Simulation summary

Zn₃InAlO₆ (space group R3m, rhombohedral), +2% uniaxial strain along [0001] / DFT (PBEsol) (remark: without LO-TO splitting) / highest-frequency Γ mode without LO–TO splitting: 645 1/cm
Ba2LaTaO6 (space group R-3) / r2SCAN meta-GGA / calculated VBM–CBM gap: 4.22 eV
Ca₂GaSbO₆ (space group P4/mmm, tetragonal) / r2SCAN meta-GGA / volume per atom: 11.8 A^3/atom
β-iron selenide (space group P4/nmm, tetragonal), on the lattice of FeTe / rev-vdW-DF2 / electronic density of states near the Fermi level (within about 0.2 eV): 0.757 states/eV per atom / mean magnitude of the group velocity on the Fermi surface: 2.412 10⁵ m/s